First-principles data

With r2SCAN, we obtain for the (100) facet of Ga₂Zn₇Sc₃ (space group C2/m, #12) (12.7 Å slab) an avg. NN distance rNN of 2.624 Å, a vertical distance between the film's topmost and bottommost nuclei of 11.34 Å and a minimum atomic pair distance r_min of 2.422 Å. With r2SCAN, we obtain for W(Cr) in CrScO₄ (space group I4₁/amd, #141) (substitution level 1/6) a unit cell dimension a of 6.782 Å, a length of lattice vector c of 6.190 Å, a mean distance between the dopant and its 4 nearest neighbours of 1.761 Å and a volume change per atom of 2.409 %.